First-principles data

| Crystal | Symmetry | Case | Theory | Calculated bandgap [eV] |
|---|---|---|---|---|
| Ba2Sr6Au | Fm-3m, cubic | - | r2SCAN+SOC | 0.0 |
| CoCu2Al4 | C2/m | (100) surface, 12.5 Å film | DFT (LDA) | 0.0 |
| AuAsTe | Cm | (010) surface, 4.0 Å film | mBEEF | 0.0 |
| RbBiH | P-1, triclinic | - | DFT-PBEsol | 0.0 |